{"compound": "CdMg2Te3", "space_group": "Cc, no. 9", "system": "(1 3 -3)-oriented surface", "method": "DFT-r2SCAN", "surface energy [J/m2]": 0.35}
{"compound": "O28Ta8VZn7", "space_group": "P1, no. 1", "method": "DFT-r2SCAN", "formation energy [eV/atom]": -2.60}
{"compound": "Ba2Y(BO3)2Cl", "space_group": "P21/m", "method": "DFT-HSE06", "calculated least direct gap [eV]": 5.91, "calculated band gap with spin-orbit coupling [eV]": 5.81}
{"compound": "Ge7Si", "space_group": "P-43m", "method": "DFT-r2SCAN", "density [g/cm³]": 4.96, "energy above competing phases [meV/atom]": 4, "cohesive energy [eV/atom]": 3.97}